Simulation summary

GaAu3Si in Cmcm, orthorhombic by DFT (r2SCAN) -> R at λ = 450 nm 49 %, R at λ = 550 nm 48 %, R at λ = 633 nm 52 %, R at λ = 650 nm 53 %
Rh2Nb6Ti in C2/m, monoclinic by DFT (r2SCAN) -> R at λ = 450 nm 58 %, R at λ = 550 nm 66 %, R at λ = 633 nm 69 %, R at λ = 650 nm 70 %
Be2Ir in Cmcm, orthorhombic by DFT (r2SCAN) -> R at λ = 450 nm 46 %, R at λ = 550 nm 46 %, R at λ = 633 nm 47 %, R at λ = 650 nm 48 %
Mg5Ge2Bi2 in Cmce, orthorhombic by DFT (r2SCAN) -> R at λ = 450 nm 58 %, R at λ = 550 nm 58 %, R at λ = 633 nm 56 %, R at λ = 650 nm 56 %
CuLaCa2Ba in P4/mmm, tetragonal by DFT (r2SCAN) -> R at λ = 450 nm 53 %, R at λ = 550 nm 61 %, R at λ = 633 nm 61 %, R at λ = 650 nm 60 %
Nb3SiB in Cmcm by DFT (r2SCAN) -> R at λ = 450 nm 48 %, R at λ = 550 nm 50 %, R at λ = 633 nm 52 %, R at λ = 650 nm 52 %
MnTiP in P-62m, hexagonal by DFT (r2SCAN) -> R at λ = 450 nm 50 %, R at λ = 550 nm 53 %, R at λ = 633 nm 55 %, R at λ = 650 nm 56 %
AlZrB4 in P6/mmm, hexagonal by DFT (r2SCAN) -> R at λ = 450 nm 40 %, R at λ = 550 nm 42 %, R at λ = 633 nm 47 %, R at λ = 650 nm 48 %
Zr3YC2S2 in P3m1, trigonal by DFT (r2SCAN) -> R at λ = 450 nm 38 %, R at λ = 550 nm 36 %, R at λ = 633 nm 40 %, R at λ = 650 nm 42 %
InZn2AuSr in I4mm, tetragonal by DFT (r2SCAN) -> R at λ = 450 nm 66 %, R at λ = 550 nm 68 %, R at λ = 633 nm 70 %, R at λ = 650 nm 69 %
Pd6SnSb in P4/mmm by DFT (r2SCAN) -> R at λ = 450 nm 63 %, R at λ = 550 nm 66 %, R at λ = 633 nm 67 %, R at λ = 650 nm 66 %
GaIn3Pd4Sr2 in P-4m2, tetragonal by DFT (r2SCAN) -> R at λ = 450 nm 51 %, R at λ = 550 nm 70 %, R at λ = 633 nm 74 %, R at λ = 650 nm 75 %
SrAg9Sn2 in R-3m by DFT (r2SCAN) -> R at λ = 450 nm 57 %, R at λ = 550 nm 74 %, R at λ = 633 nm 77 %, R at λ = 650 nm 77 %
W2La2Si2C in C2/m, monoclinic by DFT (r2SCAN) -> R at λ = 450 nm 47 %, R at λ = 550 nm 46 %, R at λ = 633 nm 47 %, R at λ = 650 nm 47 %
TaRh2Si in Cmcm, orthorhombic by DFT (r2SCAN) -> R at λ = 450 nm 54 %, R at λ = 550 nm 55 %, R at λ = 633 nm 58 %, R at λ = 650 nm 57 %
AlPdDy in Pnma, orthorhombic by DFT (r2SCAN) -> R at λ = 450 nm 54 %, R at λ = 550 nm 58 %, R at λ = 633 nm 59 %, R at λ = 650 nm 60 %